Calculated properties

According to rev-vdW-DF2, AlH(hfac)* on Ru(0001) (hfac: hexafluoroacetylacetonate) has a d(Al_ads–Ru_surf), shortest of 2.45 angstrom, a d(H_ads–Ru_surf), shortest of 1.76 angstrom, a d(C_ads–Ru_surf), shortest of 2.17 angstrom, a d(O_ads–Ru_surf), shortest of 2.17 angstrom, an intra-adsorbate Al–H bond length of 1.80 angstrom and a max. Al-O bond length (adsorbate) of 1.81 angstrom. At the r2SCAN ΔSCF level, In_Hf in monoclinic hafnia (charge -1, atom: Hf with 7 O at 1.99 to 2.27 Å, 3.9 Å from the defect) (remark: such values missed their lab check, which had only other elements; the frozen core may make Hf's shifts 10 to 20% too large) shows a Hf 4f XPS chemical shift relative to the defect-free host of -0.30 eV, a Hf 4f initial-state CLS vs. defect-free bulk of -0.30 eV and a final-state contribution to the Hf 4f core-level shift relative to the perfect crystal of 0.00 eV. At the harmonic transition-state theory on rev-vdW-DF2 level, the decomposition of surface-bound AlH₃Cl to surface-bound AlH₃ and chlorine adatom on Mo(110) (remark: this method missed its lab check on barriers) shows a log10 of the site-normalized backward rate constant in s⁻¹ at unit coverages, 300 °C of 5.6. At the transition-state theory on optB88-vdW//r2SCAN+rVV10 level, the reaction HexSH → C6H13S* + H* (by S-H scission; HexSH = hexanethiol) on bare W(110) (1.13 nm² cell, gas at 10 Pa) (remark: r2SCAN+rVV10 missed its lab check on sticking probabilities; an upper limit; no saddle was found) shows a log10 of the reaction probability per impingement at T = 250 °C of 0.0. At the PBE0-D3(BJ)/SMD//B3LYP-D4 with no outer waters level, the aqueous conversion of [Zn(H3SiO4)2(H2O)3] (trigonal bipyramidal, singlet, ligand bound by 2 O, protonated at O ×6) to [Zn(H3SiO4)2(H2O)2] (tetrahedral, singlet, ligand bound by 2 O, protonated at O ×6) (balanced by liquid water; ligand, in any protonation state: silicate) (remark: not checked against measurements) shows a standard ΔG at 25 °C of -2.4 kJ/mol. According to HSE06+D3(BJ)//r2SCAN+rVV10, a 6-atom Mn cluster on bare GaN(10-10) (unreacted with the surface) (remark: the same calculation in r2SCAN+rVV10 missed its lab check; a larger cell may hold a lower, longer shape; the flat form isn't level) has an energy of the heaped or upright form less the flat-lying form of 0.36 eV. At the DFT (r2SCAN) level, amorphous indium gallium zinc oxide with In:Ga:Zn = 2:1:3 (remark: a learned potential made the glass) shows a fraction of 4-fold coordinated In atoms of 4 %, a fraction of 5-fold coordinated In atoms of 41 %, a fraction of 6-fold coordinated In atoms of 55 % and a fraction of 7-fold coordinated In atoms of 1 %. According to RPBE//rev-vdW-DF2, the bond-breaking step that turns adsorbed CH₃CH(CH₃)N into adsorbed CH₃C(CH₃)N plus hydrogen adatom on Ni/Si-terminated NiSi(111) (remark: not checked against measurements) has a reaction energy E_rxn, non-interacting separate adsorbates of 0.03 eV.